Computed values

HSE03 run on Sc2Sb in P4/nmm finished: computed bandgap = 0.00 eV
r2SCAN+SOC run on FeAl in Pm-3m, +1.6% biaxial strain in the (111) plane (remark: doubtful: the run may have ended in a false, metastable or unconverged electronic or spin state) finished: magnetic moment = 0.91 μ_B/atom
PBEsol run on rock-salt yttrium mononitride, (110)-plane biaxial strain: +1.6% (remark: without LO-TO splitting) finished: highest optical phonon frequency at Γ = 195 cm⁻¹
PBEsol run on BeZrIrAl in P-43m finished: E_form = -0.49 eV atom⁻¹
r2SCAN run on Hf3ZrPd4Ge4 in Cm, +1% strain applied along the [100] axis finished: average volume per atom = 17.6 Å³ per atom
rev-vdW-DF2 run on tritin tetraoxide in P21/c, (100)-plane biaxial strain: -1.5% finished: total energy per atom referenced to zero strain = 3.855 meV atom⁻¹, mean in-plane stress σ∥ (positive = tensile) = -2.248 GPa
r2SCAN+D3(BJ) run on C6H4BrNO3 in P21/c finished: me* = 2.32 mₑ
PET-OMat-S (machine-learned potential) run on LaPdCuGa in R3m (remark: without LO-TO splitting) finished: highest optical phonon frequency at Γ = 192 cm⁻¹
PET-OMAD-S (machine-learned potential) run on MgPd6Al in P4/mmm finished: lowest Γ-point phonon frequency excluding acoustic modes (imaginary reported as negative) = 91.61 cm⁻¹
HSEsol run on C7H7N5O2S in P-1, pressurized to 3 GPa finished: computed bandgap = 4.58 eV
r2SCAN run on Ti3Nb4N7 in R-3m, pressurized to 3 GPa finished: length of lattice vector a = 3.037 Å, cell parameter along the c axis = 53.25 Å, crystallographic density Dx = 7.183 g/cm3, mean NN distance = 2.155 Å, minimum first-shell distance around Ti = 2.113 Å, d_max from Ti to its first coordination shell = 2.131 Å
LDA run on PtSn4 in Ccce, +0.75% shear strain between [010] and [001] finished: D(E) averaged from about 0.2 eV below to about 0.2 eV above EF = 0.328 states/eV per atom